According to HSE06 ΔSCF on r2SCAN+rVV10 geometries, a surface Al atom (bonded to 5 O, and to F of the adsorbate; 0.9 Å below the adsorbate-free surface's top heavy atom) beside reacted WF6 (split into F5W (on Al and O) and F (on Al)) on bare amorphous Al2O3 (coverage 0.90 per nm²) (remark: its lab check passed, but had no case like this; one small patch, and a learned potential made the glass; its calibration, in a metal, may not carry over; other products may be lower) has an Al 2p3/2 binding energy (referenced to the vacuum level of the adsorbate-free surface, calibrated to one measured line) of 80.84 eV.